- trigonal Al5As3Bi3In [P3m1], with the lattice vectors of InAl5As3Sb3: revM11 theoretical band gap 4.46 eV